Simulation summary

Task: estimate the DFT-r2SCAN result for trigonal Rb₃TlZn₂F₈ [P3̄m1, #164].
Answer: electron mass (in the ab plane) 0.64 m_e and electron mass (along c) 1.0 m_e

Q: What does r2SCAN+U give for RbCrP2O7 [P21/c]?
A: The electron mass (along b) is 2.0 m_e and the electron mass (along a) is 4.7 m_e.

Q: What does DFT-r2SCAN give for monoclinic Pa₂TeO₈ [C2/m, #12]?
A: The electron mass (at 20° from [101]) is 0.70 m_e, the electron mass (along b) is 1.6 m_e and the electron mass (at 18° from [10−1]) is 4.7 m_e.

Task: estimate the r2SCAN+rVV10 result for monoclinic C₁₀H₂₄BrN₂NaO₅ [C2, #5].
Answer: electron mass (along a) 3.2 m_e, electron mass (along b) 6.3 m_e and electron mass (normal to the ab plane) 17 m_e

Task: estimate the DFT-r2SCAN result for Nb3Ni5Sb5 [C2].
Answer: electron mass (at 14° from the normal to the bc plane) 0.64 m_e, electron mass (along b) 0.86 m_e and electron mass (at 14° from c) 5.4 m_e

Q: What does r2SCAN+rVV10 give for monoclinic Rb₃PaU₂As₆ [C2/m, #12]?
A: The electron mass (along a) is 13 m_e and the electron mass (along b) is 13 m_e.

Q: What does r2SCAN+rVV10 give for monoclinic C₁₄H₁₈O₈ [P2₁, #4]?
A: The electron mass (normal to the bc plane) is 14 m_e and the electron mass (along b) is 26 m_e.

Q: What does r2SCAN+rVV10 give for orthorhombic Tl₃Cd₂I₇ [Pbam, #55]?
A: The electron mass (along c) is 0.25 m_e, the electron mass (along b) is 0.32 m_e and the electron mass (along a) is 0.34 m_e.

Q: What does r2SCAN+rVV10 give for Mg3HgBr8 [R-3m]?
A: The electron mass (in the ab plane) is 0.33 m_e and the electron mass (along c) is 0.53 m_e.

Task: estimate the r2SCAN+rVV10 result for triclinic C₁₅H₁₁NO₂S [P1̄, #2].
Answer: electron mass (at 8° from [1−10]) 4.6 m_e and electron mass (at 17° from [110]) 9.3 m_e

Q: What does r2SCAN+rVV10 give for tetragonal Cs₄Pb₃Cl₁₀ [I4/mmm, #139]?
A: The electron mass (in the ab plane) is 0.27 m_e and the electron mass (along c) is 10 m_e.

Task: estimate the r2SCAN+U result for rhombohedral Mn₂Fe₃W(PO₄)₆ [R3, #146].
Answer: electron mass (in the ab plane) 24 m_e and electron mass (along c) 15 m_e

Task: estimate the r2SCAN+rVV10 result for LiPuBr6 [C2/m].
Answer: electron mass (at 4° from c) 46 m_e

Task: estimate the DFT-r2SCAN result for orthorhombic Tl₂AgF₇ [Cmmm, #65].
Answer: electron mass (along a) 0.35 m_e, electron mass (along b) 0.38 m_e and electron mass (along c) 0.46 m_e

Task: estimate the DFT-r2SCAN result for Bi24V2O41 [P222].
Answer: electron mass (along c) 0.36 m_e, electron mass (along a) 1.6 m_e and electron mass (along b) 2.4 m_e

Task: estimate the DFT-r2SCAN result for monoclinic MnCr₂Se₄ [C2/m, #12].
Answer: electron mass (at 18° from the normal to the ab plane) 1.9 m_e, electron mass (along b) 2.0 m_e and electron mass (at 18° from a) 2.3 m_e

Task: estimate the DFT-r2SCAN result for monoclinic La₂Ti₄O₁₁ [C2/c, #15].
Answer: electron mass (at 2° from c) 3.9 m_e, electron mass (along b) 17 m_e and electron mass (at 2° from the normal to the bc plane) 36 m_e

Task: estimate the r2SCAN+rVV10 result for triclinic C₈H₁₂Cl₆N₆O₂Sn [P1̄, #2].
Answer: electron mass (at 3° from b) 1.9 m_e and electron mass (at 2° from a) 4.7 m_e

Task: estimate the r2SCAN+rVV10 result for triclinic C₁₀H₂₂I₂N₁₀NiS₂ [P1̄, #2].
Answer: electron mass (at 9° from a) 40 m_e

Q: What does r2SCAN+rVV10 give for Ba2HfTe4 [P21/m]?
A: The electron mass (at 15° from the normal to the ab plane) is 0.61 m_e, the electron mass (along b) is 0.83 m_e and the electron mass (at 15° from a) is 1.1 m_e.

Task: estimate the DFT-r2SCAN result for trigonal BaPaMoO₆ [P3̄1c, #163].
Answer: electron mass (in the ab plane) 1.8 m_e and electron mass (along c) 6.9 m_e

Task: estimate the r2SCAN+rVV10 result for orthorhombic Ba₂AgUS₅ [Cmc2₁, #36].
Answer: electron mass (along a) 7.3 m_e and electron mass (along c) 11 m_e

Q: What does r2SCAN+rVV10 give for triclinic C₃₀H₃₇NO₆ [P1, #1]?
A: The electron mass (at 6° from [1−10]) is 7.9 m_e and the electron mass (at 9° from the normal to the ab plane) is 48 m_e.

Task: estimate the r2SCAN+rVV10 result for monoclinic NbSeI₃ [C2/c, #15].
Answer: electron mass (at 3° from c) 0.93 m_e, electron mass (along b) 6.8 m_e and electron mass (at 3° from the normal to the bc plane) 8.3 m_e

Q: What does DFT-r2SCAN give for Ti3Sn7O20 [Cmmm]?
A: The electron mass (along c) is 1.7 m_e, the electron mass (along a) is 2.0 m_e and the electron mass (along b) is 2.6 m_e.

Task: estimate the r2SCAN+U result for orthorhombic CsAgFeF₆ [Pnma, #62].
Answer: electron mass (along a) 11 m_e

Q: What does r2SCAN+U give for rhombohedral Ag₂Mn₃Cl₈ [R3̄m, #166]?
A: The electron mass (in the ab plane) is 0.41 m_e and the electron mass (along c) is 0.42 m_e.

Task: estimate the r2SCAN+rVV10 result for rhombohedral Tl₃NpSb₃Se₈ [R3̄m, #166].
Answer: electron mass (in the ab plane) 0.21 m_e and electron mass (along c) 0.17 m_e

Task: estimate the r2SCAN+rVV10 result for hexagonal BaSrAs₂ [P6̄2m, #189].
Answer: electron mass (in the ab plane) 1.2 m_e and electron mass (along c) 0.13 m_e

Task: estimate the r2SCAN+rVV10 result for tetragonal AgInGeSe₄ [I4̄, #82].
Answer: electron mass (in the ab plane) 0.15 m_e and electron mass (along c) 0.18 m_e

Task: estimate the DFT-r2SCAN result for monoclinic gallium orthotantalate [C2/m, #12].
Answer: electron mass (along b) 0.74 m_e and electron mass (at 25° from [101]) 3.3 m_e

Task: estimate the r2SCAN+U result for triclinic CuCoP₂O₇ [P1, #1].
Answer: electron mass (at 11° from [01−1]) 4.9 m_e and electron mass (at 23° from [111]) 16 m_e